Computed values

According to RPBE + dilute-defect thermodynamics, Zr on Al's site in Al3Zr in Pm-3m (remark: not checked against measurements) has an effective (Arrhenius) formation energy at 300 °C (stoichiometric crystal) of 0.77 eV, an effective (Arrhenius) formation energy at 300 °C (0.2 at.% excess Al) of 1.55 eV and an effective (Arrhenius) formation energy at 300 °C (0.2 at.% excess Zr) of 0.00 eV.